First-principles data

At the HSE06 hybrid DFT level, the (100) surface of AuCu2Zn (I-4m2) (5.6 Å film) shows a calculated energy band gap of 0.00 eV.
According to DFT (PBEsol), Sr₂TiRuO₆ (Fm3̄m) has a largest single-site spin moment (m_max) of 1.093 μB, a Poisson's ratio ν_H in the Hill approximation of 0.275, a longitudinal acoustic velocity (polycrystalline average) of 7.409 km/s, a transverse acoustic velocity v_T in polycrystalline form of 4.130 km/s and a Debye temperature from elastic constants of 600.9 K.